Computed values

Compound & Space group & Case & Functional & Result \\
\hline
ZnSiO3 & Ibam & interstitial Na & the study of a defect (r2SCAN, against HSE06's band edges, with one trapped carrier's self-interaction removed) & energy of formation of the defect with the Fermi energy at the gap centre, in the growth limit that favours it 0.43 eV; formation energy of the interstitial with the Fermi level at midgap, referenced to the pure element -1.14 eV \\
ordered CdSe$_{0.2}$S$_{0.8}$ & R3m & P substituting for Se (P$_\text{Se}$) & the study of a defect (r2SCAN+rVV10, against HSE06's band edges) & energy of formation of the defect with the Fermi energy at the gap centre, in the growth limit that favours it 1.02 eV \\
Y3Ga5O12 & Ia-3d & interstitial Na & the study of a defect (r2SCAN, against HSE06's band edges, with one trapped carrier's self-interaction removed) & energy of formation of the defect with the Fermi energy at the gap centre, in the growth limit that favours it 2.18 eV; formation energy of the interstitial with the Fermi level at midgap, referenced to the pure element 1.23 eV \\
AgCuGaInTe$_4$ & I$\bar{4}$ & H interstitial (H$_\text{i}$) & the study of a defect (r2SCAN+rVV10, against HSE06's band edges) & energy of formation of the defect with the Fermi energy at the gap centre, in the growth limit that favours it 1.91 eV \\